First-principles data

Q: What does DFT (PBE) give for a sheet of FeBr2?
A: The work function is 5.12 eV.

Task: estimate the DFT (PBEsol) result for the Au<sub>2</sub>Mn(001) surface (space group I4/mmm) (slab thickness = 17.2 Å).
Answer: work function 4.97 eV

Task: estimate the DFT (PBEsol) result for the Si<sub>4</sub>TaW(100) surface (space group Cmmm) (slab thickness = 4.6 Å).
Answer: work function 4.50 eV

Task: estimate the DFT (PBEsol) result for the NbO<sub>4</sub>V(110) surface (space group I4<sub>1</sub>md) (slab thickness = 9.4 Å).
Answer: work function 5.27 eV